Simulation summary

crystal	case	functional	remark	Zr 3d5/2 binding energy shift relative to the substrate peak [eV]
hydroxylated monoclinic ZrO2(-111), with 4.5 bridging OH per nm²	surface Zr atom (bonded to 6 O, and to N of the adsorbate; 1.1 Å below the adsorbate-free surface's top heavy atom) beside intact adsorbed Zr(NMe2)4, coverage 0.75 per nm²	HSE06 ΔSCF on r2SCAN+rVV10 geometries	its lab check passed, but had no case like this; a bond of the surface opens; less sure for a transition metal in a compound	0.27